wurtzite aluminium nitride (P6₃mc, #186), Mnᵢ, charge +1, no free-carrier scattering, 1e20 defects/cm³, averaged over directions / r²SCAN + T-matrix and Boltzmann transport (remark: this method missed its lab check on dopants that give free carriers; the defect's scattering is probably a little low) / LTC at 300 K with the defect modelled as massless and altering only the interatomic force constants 242 W m⁻¹ K⁻¹
3C-carborundum, Be_C, neutral, 2 unpaired electrons, 1e20 defects/cm³ / PBEsol (partly with r²SCAN force constants) + T-matrix and Boltzmann transport (remark: the same calculation in r2SCAN missed its lab check; leaves out scattering by the defect's spin or reorientation; may not be converged in the phonon mesh; from a small supercell, whose images affect the defect strongly) / lattice thermal conductivity at 300 K with defect scattering from the mass difference only 480 W m⁻¹ K⁻¹ / lattice thermal conductivity at 300 K with defect scattering from force-constant changes only 139 W m⁻¹ K⁻¹
zinc-blende indium monophosphide (F4̄3m, #216), Sc_In, neutral / HSE06 (partly with r²SCAN force constants) + T-matrix and Boltzmann transport (remark: the same calculation in r2SCAN missed its lab check) / κph (T = 300 K, n_def = 1 × 10¹⁷ cm⁻³) 71.5 W m⁻¹ K⁻¹ / phonon heat conductivity for 1 × 10¹⁸ defects per cubic centimetre at 300 K 70.0 W m⁻¹ K⁻¹ / lattice heat conductivity for 1 × 10¹⁹ defects per cubic centimeter at 300 K 58.9 W m⁻¹ K⁻¹ / lattice thermal conductivity at 300 K for a defect concentration of 1 × 10²⁰ cm⁻³ 30.3 W m⁻¹ K⁻¹ / phonon heat conductivity for 1 × 10²¹ defects per cubic centimeter at 300 K 11.9 W m⁻¹ K⁻¹
alpha-beryllium monoxide, P_O, charge -1, no free-carrier scattering, 1e20 defects/cm³, averaged over directions / PBEsol (partly with r²SCAN force constants) + T-matrix and Boltzmann transport (remark: the same calculation in r2SCAN missed its lab check on dopants that give free carriers; the defect's scattering is probably a little low; the change in the bonds probably reaches beyond the atoms calculated) / phonon thermal conductivity kph at 300 K for a Casimir length of 20 nm 41.9 W m⁻¹ K⁻¹ / phonon thermal conductivity kph at 300 K for a Casimir length of 100 nm 86.5 W m⁻¹ K⁻¹ / phonon thermal conductivity kph at 300 K for a Casimir length of 1000 nm 138 W m⁻¹ K⁻¹